PBEsol + defect scattering theory run on Nb (Im-3m), Os on Nb's site finished: dilute-limit defect resistivity per at.% = 1.43 μΩ cm per at.%
r2SCAN run on wurtzite GaN:Mg (12.5% of cation sites) with compensating N vacancies (4.17% of N sites), fully relaxed, single Ga42Mg6N46 SQS (remark: the same calculation in HSE06 missed its lab check) finished: computed band gap (counting any defect levels) = 0.84 eV
HSE06 run on monoclinic HfO2 (P21/c), Al on Hf's site next to interstitial H, charge -1, spin 1/2, about C1 symmetry, nucleus: O with 4 Hf at 2.12 to 2.28 Å, 2.16 Å from the atom with the most spin (remark: this charge is never the stable one; the sign means little, as η is near 1) finished: eQV_zz/h at the ¹⁷O nucleus = -0.43 MHz, EFG asymmetry parameter η = 0.99
RPBE on rescaled r²SCAN geometries run on cubic cobalt monosilicide (CoSi) (P213), unsupported nanowire of diameter 0.42 nm with its axis along [111], made, 10 atoms/cell, cell formula Co5Si5 (remark: not checked against measurements; partly reconstructed from the ideal cut) finished: energy ΔE above the bulk crystalline phase (T = 0 K) = 1.380 eV per atom, surface excess energy based on nominal area at 0 K = 2.14 J m⁻²
scalar-relativistic r²SCAN run on an isolated pair of neutral Sn and Os atoms, lowest electronic state found, spin-unrestricted finished: ⟨S²⟩ at 0.9 Å = 0.00, ⟨S²⟩ at 1 Å = 0.00, ⟨S²⟩ at 1.1 Å = 0.00, ⟨S²⟩ at 1.2 Å = 0.00, ⟨S²⟩ at 1.3 Å = 0.00, ⟨S²⟩ at 1.4 Å = 0.00
transition-state theory on optB88-vdW//r²SCAN+rVV10 run on amorphous SiO2 with 4.1 OH per nm², reaction C4H12NSi* + H2 → C4H13NSi + H* at a full inhibitor layer of bis(dimethylamino)dimethylsilane (bound by SiMe2(NMe2)2 + H* → SiC4H12N* + C2H7N; 2.1 per nm²), 1.45 nm² cell, gas at 10 Pa (remark: r2SCAN+rVV10 missed its lab check on layers' densities and losses; one patch of a glass that a learned potential made; the slab has a lower form) finished: Arrhenius activation energy for reaction from the adsorbed state (250 °C) = 2.55 eV, log10 of the forward rate constant from the adsorbed state (s⁻¹) at 250 °C = -13.3, log kb (base 10, backward reaction, s⁻¹) at 250 °C = -1.5, Arrhenius activation energy for desorption of the gaseous product at 250 °C = 0.76 eV, log10 of the rate coefficient for desorption of the gaseous product in s⁻¹ at 250 °C = 9.8, log10 of the reaction probability at 250 °C = -26.6
ωB97X-D3(BJ) run on the transition state of the gas-phase protolysis Ru(C2H5)Cp(CO)2 + H2O2 → Ru(OOH)Cp(CO)2 + C2H6, singlet path finished: length of the Ru-C bond being cleaved = 2.35 Å, Ru-C Mayer bond order (breaking bond) = 0.49, length of the H-O bond being cleaved = 1.37 Å, H-O Mayer bond order (breaking bond) = 0.30, interatomic distance R(Ru-O) of the incipient bond = 2.25 Å, Mayer bond index for the forming Ru-O bond = 0.35
HSE06 run on cubic BaPtSi (P213), structure optimized with r2SCAN finished: vF (Fermi-surface average) = 6.09 ×10⁵ m/s
r²SCAN+rVV10 run on Sc (single atom) / free-standing 1L h-BN with tetravacancy (1 B + 3 adjacent atoms missing), relaxed adsorption geometry (remark: this method missed its lab check) finished: distance from the sheet's mid-plane = 0.01 Å
r²SCAN ΔSCF run on InGaZnO4 in the amorphous phase, random atom, no defects introduced (remark: not checked against measurements; a learned potential made the glass) finished: O 1s XPS binding-energy shift from the element's average in the defect-free film (mean over the 7 sites with a bonding environment of 1 In, 1 Ga and 2 Zn) = 0.03 eV, mean Zn 2p core-level binding-energy shift over 16 sites (relative to the Zn mean in the defect-free film) = -0.09 eV, Zn 2p core-level shift (CLS) from the mean Zn 2p BE of the defect-free film, minimum across 16 sites = -0.52 eV, Zn 2p core-level binding energy shift relative to the Zn average in the defect-free film (maximum over 16 sites) = 0.63 eV, 1σ spread of the Zn 2p core-level binding-energy shift over 16 sites = 0.32 eV, mean shift in Zn 2p core-electron binding energy (ΔCEBE) across the 10 sites whose first coordination shell is 4 O, measured from the Zn average in the defect-free film = -0.08 eV
PBEsol run on tetragonal CaPb (P4/mmm) (remark: the lattice has imaginary phonons at 295 K in one or more functionals) finished: unit-cell edge length a = 3.544 Å, lattice parameter c = 4.555 Å
CCSD(T)//ωB97X-D3(BJ) run on gas-phase reaction e + SiCl(NH3) → Si(NH3) + Cl⁺ + 2e (remark: not checked against measurements) finished: thermochemical reaction threshold ΔE(0 K) = 17.12 eV